Calculated properties

Within r2SCAN, vanadium diphosphide (space group C2/m, no. 12) (r2SCAN-optimized geometry with lattice parameters b < c < a) is found to have a product ρλ of resistivity and mean free path (constant mean free path, from the conductivity's mean over directions) of 99.5 ×10⁻¹⁶ Ω m².